DFT results

1. CuBe₂ScO₄ (space group P3̄m1): DFT-r2SCAN computed band gap 2.15 eV
2. Nd2Se2S (space group Pnma): DFT-HSE06 (remark: 4f levels left out) computed least direct gap 1.17 eV, computed band gap with spin-orbit coupling 1.06 eV
3. Cm₃TaO₇ (space group C222₁): DFT-HSE06 computed band gap 4.38 eV
4. LiScPt₂ (space group Fm3̄m), (110) facet: DFT-r2SCAN surface energy 1.33 J/m²
5. Na₂MnTeO₆ (space group P3̄1c), neutral oxygen vacancy (V_O), O-rich limit: r2SCAN+rVV10 formation energy 3.50 eV
6. SiSe (space group Cmc2₁): r2SCAN+rVV10 volume 24.4 Å³ per atom
7. Co₂Rh (space group I4/mmm): DFT-r2SCAN net magnetic moment 1.69 μB per atom
8. TlInCl₂ (space group P2₁3): r2SCAN+rVV10 formation energy -1.08 eV per atom